When HfCl4 adsorbed on a full inhibitor layer of CF3C2H4SH (bound by CF3C2H4SH + OH* → C3H4SF3* + H2O; 3.3 per nm²), less one molecule per cell, on a-HfO₂ with a surface OH coverage of 6.7 per nm² (supercell area of 1.19 nm²) is calculated with r2SCAN+rVV10 (remark: one patch of a glass that a learned potential made), the shortest distance from the molecule's Cl to the surface's Hf is 2.76 Å, the shortest distance from the molecule's Hf to the surface's O is 2.03 Å, the height of the precursor's Hf above the undisturbed layer's top heavy atom is -0.9 Å and the net Bader charge of the adsorbed molecule is -0.08 e.